In2AlGaS4 (#1) / DFT (r2SCAN) (remark: without LO-TO splitting) / top zone-centre optical mode 470 cm⁻¹
ordered MgSe0.5Te0.5 (#122) / PET-OMat-S (machine-learned potential) / cell volume per atom 30.5 Å^3/atom
ordered Nb0.125Ta0.875 (#123) / hybrid DFT (HSE06) (remark: without LO-TO splitting) / top zone-centre optical mode 194 cm⁻¹
HgZn4SeTe4 (#8), +1.5% biaxial strain in the (001) plane, other dimensions held / hybrid DFT (HSE06) / calculated smallest valence-to-conduction band gap at the same k-point 1.250 eV / E_strained − E_unstrained 4.200 meV atom⁻¹ / average in-plane normal stress (+ tensile, − compressive) 1.501 GPa
Hf2ZrTi3Nb3Ga3 (Cmm2) / PET-OMAD-S (machine-learned potential) / E_f -0.28 eV/atom
Sr3AsIBr2 (#123) / DFT (r2SCAN) / E_f -2.08 eV/atom
AlB2N3 (#44), -1.5% uniaxial strain along [010], other dimensions held / DFT (PBEsol) / calculated smallest valence-to-conduction band gap at the same k-point 3.230 eV
In2GaAlSbAs2P (#8) / B3PW91 (remark: doubtful: it includes the strain energy of another functional's geometry) / enthalpy of mixing ΔH_mix from the Cm end members In2GaAlAs3P and In2GaAlSb3P 20.75 meV atom⁻¹